Calculated properties

m-HfO2, complex of copper in an interstitial position and tin at the hafnium position, lowest formation energy configuration for each q by DD-r²SCAN (remark: the supercell may bias an open shell's anisotropy; not checked against measurements) => lowest principal value of the elastic dipole (positive if it expands the crystal) (charge +2, Fermi level at the valence band top) 1.2 eV, middle principal value of the elastic dipole (positive if it expands the crystal) (charge +2, Fermi level at the valence band top) 8.9 eV, highest principal value of the elastic dipole (positive if it expands the crystal) (charge +2, Fermi level at the valence band top) 13.5 eV
C (Fd-3m), Be on C's site next to Sn on C's site, in its lowest form at each charge by DD-r²SCAN => lowest principal value of the elastic dipole (positive if it expands the crystal) (charge 0) 23.5 eV, middle principal value of the elastic dipole (positive if it expands the crystal) (charge 0) 58.0 eV, highest principal value of the elastic dipole (positive if it expands the crystal) (charge 0) 58.0 eV
diamond cubic Si (Fd-3m), complex of substitutional platinum and substitutional indium, lowest formation energy configuration for each q by DD-r²SCAN => lowest principal value of the elastic dipole (positive if it expands the crystal) (charge 0) 2.1 eV, middle principal value of the elastic dipole (positive if it expands the crystal) (charge 0) 4.1 eV, highest principal value of the elastic dipole (positive if it expands the crystal) (charge 0) 12.5 eV
α-Al2O3, complex of zirconium at the aluminum position and gallium at the aluminum position, lowest formation energy configuration for each q by HSE06 (remark: not checked against measurements) => lowest principal value of the elastic dipole (positive if it expands the crystal) (charge -1, Fermi level at the valence band top) 22.9 eV, middle principal value of the elastic dipole (positive if it expands the crystal) (charge -1, Fermi level at the valence band top) 42.0 eV, highest principal value of the elastic dipole (positive if it expands the crystal) (charge -1, Fermi level at the valence band top) 42.0 eV
wurtzite AlN, complex of yttrium at the aluminum position and carbon at the nitrogen position, lowest formation energy configuration for each q by r2SCAN (remark: the pair may not be bound; not checked against measurements) => lowest principal value of the elastic dipole (positive if it expands the crystal) (charge -1, Fermi level at the valence band top) 7.1 eV, middle principal value of the elastic dipole (positive if it expands the crystal) (charge -1, Fermi level at the valence band top) 29.8 eV, highest principal value of the elastic dipole (positive if it expands the crystal) (charge -1, Fermi level at the valence band top) 29.8 eV
4H-SiC (P63mc), Be on Si's site next to interstitial H, in its lowest form at each charge by HSE06 (remark: not checked against measurements) => lowest principal value of the elastic dipole (positive if it expands the crystal) (charge 0) -2.7 eV, middle principal value of the elastic dipole (positive if it expands the crystal) (charge 0) 3.6 eV, highest principal value of the elastic dipole (positive if it expands the crystal) (charge 0) 11.9 eV
wurtzite GaN (P63mc), Mn on Ga's site next to a vacancy of N, in its lowest form at each charge by r2SCAN (remark: not checked against measurements) => lowest principal value of the elastic dipole (positive if it expands the crystal) (charge 0) -2.4 eV, middle principal value of the elastic dipole (positive if it expands the crystal) (charge 0) -1.6 eV, highest principal value of the elastic dipole (positive if it expands the crystal) (charge 0) -0.8 eV
monoclinic ZrO2 (P2_1/c), complex of titanium at the zirconium position and germanium at the zirconium position, lowest formation energy configuration for each q by DD-r²SCAN (remark: the pair may not be bound; the supercell may bias an open shell's anisotropy; not checked against measurements) => lowest principal value of the elastic dipole (positive if it expands the crystal) (charge -3, Fermi level at the valence band top) 4.2 eV, middle principal value of the elastic dipole (positive if it expands the crystal) (charge -3, Fermi level at the valence band top) 9.5 eV, highest principal value of the elastic dipole (positive if it expands the crystal) (charge -3, Fermi level at the valence band top) 22.0 eV